HSEsol run on orthorhombic LiSbSe2 (space group Pmmm) (remark: doubtful: it includes the strain energy of another functional's geometry) finished: energy relative to the I41/amd order = 53.15 meV/atom